Computed values

We ran r²SCAN on a fluorine substitutional on oxygen next to a fluorine substitutional on oxygen in wurtzite ZnO (P6₃mc, No. 186) and found that its binding energy (F(O)⁺¹ + F(O)⁺¹ → (F(O)–F(O))⁺², isolated defects minus complex) is -0.48 eV.
We ran HSE on a nitrogen substitutional on oxygen next to a vacancy on the oxygen sublattice in m-HfO₂ (remark: the host may rearrange around N_O–v_O(+7); N_O–v_O(+7) may not be converged; the host may rearrange around N_O(+6); N_O(+6) may not be converged) and found that its binding energy (Fermi level at the host's own trapped hole's level, isolated defects minus complex) is -1.32 eV.
When a titanium substitutional on zirconium next to an oxygen self-interstitial in monoclinic ZrO₂ is calculated with PBE0 (remark: the host may rearrange around Ti_Zr–O_i(-3)), the binding energy (Ti(Zr)⁻¹ + Oᵢ⁻² → (Ti(Zr)–Oᵢ)⁻³, isolated defects minus complex) is -0.01 eV.
When a chlorine substitutional on sulfur next to a vacancy on the zinc sublattice in zincblende ZnS (F-43m, No. 216) is calculated with HSE, the binding energy (Fermi energy at mid-gap, isolated defects minus complex) is 1.49 eV, the binding energy (Fermi energy at the conduction band edge, isolated defects minus complex) is 1.49 eV and the binding energy (neutral pair from neutral constituents, isolated defects minus complex) is 3.49 eV.
We ran PBE0 on a fluorine substitutional on oxygen next to a nitrogen substitutional on oxygen in monoclinic InGaZnO₄ (P2/m, No. 10) (an ordered alloy) (remark: the host may rearrange around N_O(+2)) and found that its binding energy (F(O)⁺¹ + N(O)⁺² → (F(O)–N(O))⁺³, isolated defects minus complex) is -0.68 eV.
When a boron antisite on the nitrogen site next to a vacancy on the nitrogen sublattice in h-BN (P6₃/mmc, No. 194) is calculated with HSE, the binding energy (B(N)⁰ + V(N)⁺¹ → (B(N)–V(N))⁺¹, isolated defects minus complex) is 0.82 eV and the binding energy (B(N)⁰ + V(N)⁰ → (B(N)–V(N))⁰, isolated defects minus complex) is 2.02 eV.
When an aluminum substitutional on silicon next to a sodium interstitial in α-quartz SiO₂ (P3₂21, No. 154) is calculated with HSE (remark: the host may rearrange around Al_Si–Na_i(-2); some electrons of Al_Si–Na_i(-2) may be the host's own; the host may rearrange around Na_i(-1)), the binding energy (Fermi energy at the conduction band edge, isolated defects minus complex) is -0.27 eV.
When a nitrogen substitutional on oxygen next to a hydrogen interstitial in hexagonal La₂O₃ (P-3m1, No. 164) is calculated with PBE0 (remark: the host may rearrange around N_O–H_i(+2); the host may rearrange around N_O(+1)), the binding energy (N(O)⁺¹ + Hᵢ⁺¹ → (N(O)–Hᵢ)⁺², isolated defects minus complex) is 0.54 eV.
We ran r²SCAN on a silicon substitutional on indium next to a zinc substitutional on indium in bixbyite In₂O₃ (Ia-3, No. 206) and found that its binding energy (Si(In)⁺¹ + Zn(In)⁰ → (Si(In)–Zn(In))⁺¹, isolated defects minus complex) is 0.28 eV and its binding energy (Si(In)⁺¹ + Zn(In)⁻¹ → (Si(In)–Zn(In))⁰, isolated defects minus complex) is 0.52 eV.
We ran HSE on a lanthanum substitutional on hafnium next to an yttrium substitutional on hafnium in zircon-type HfSiO₄ (remark: a lower state of La_Hf–Y_Hf(+1) may be missing) and found that its binding energy (La(Hf)⁺¹ + Y(Hf)⁰ → (La(Hf)–Y(Hf))⁺¹, isolated defects minus complex) is 0.12 eV.
We ran HSE on substitutional bismuth next to substitutional nitrogen in diamond cubic Si and found that its binding energy (Bi(Si)⁺¹ + N(Si)⁻¹ → (Bi(Si)–N(Si))⁰, isolated defects minus complex) is 1.76 eV.
When a calcium substitutional on gallium next to a vacancy on the oxygen sublattice in monoclinic Ga₂O₃ is calculated with r²SCAN, the binding energy (Ca(Ga)⁺¹ + V(O)⁺² → (Ca(Ga)–V(O))⁺³, isolated defects minus complex) is 0.93 eV, the binding energy (Ca(Ga)⁰ + V(O)⁺² → (Ca(Ga)–V(O))⁺², isolated defects minus complex) is 0.71 eV, the binding energy (Ca(Ga)⁻¹ + V(O)⁺² → (Ca(Ga)–V(O))⁺¹, isolated defects minus complex) is 1.14 eV and the binding energy (Ca(Ga)⁻¹ + V(O)⁰ → (Ca(Ga)–V(O))⁻¹, isolated defects minus complex) is 0.53 eV.
When a carbon substitutional on silicon next to a magnesium substitutional on silicon in β-Si₃N₄ is calculated with HSE (remark: some electrons of C_Si–Mg_Si(-4) may be the host's own; C_Si–Mg_Si(-4) may not be converged; C_Si(-4) can rearrange into a lower defect; some electrons of C_Si(-4) may be the host's own; C_Si(-4) may not be converged), the binding energy (Fermi energy at the conduction band edge, isolated defects minus complex) is -1.77 eV.
When substitutional phosphorus next to substitutional silicon in cubic diamond (C) is calculated with HSE (remark: the host may rearrange around P_C–Si_C(-3)), the binding energy (Fermi energy at the conduction band edge, isolated defects minus complex) is -0.61 eV.
We ran PBE0 on a boron substitutional on magnesium next to a fluorine substitutional on oxygen in periclase (MgO) (remark: B_Mg–F_O can rearrange into a lower defect; some electrons of B_Mg(-2) may be the host's own) and found that its binding energy (B(Mg)⁻² + F(O)⁺¹ → (B(Mg)–F(O))⁻¹, isolated defects minus complex) is 1.88 eV.
When a magnesium substitutional on titanium next to a vacancy on the oxygen sublattice in rutile TiO₂ (P4₂/mnm, No. 136) is calculated with HSE (remark: sensitive to the host's soft mode), the binding energy (Fermi energy at mid-gap, isolated defects minus complex) is 0.29 eV, the binding energy (Fermi level at the host's own trapped electron's level, isolated defects minus complex) is 0.05 eV and the binding energy (neutral pair from neutral constituents, isolated defects minus complex) is 5.68 eV.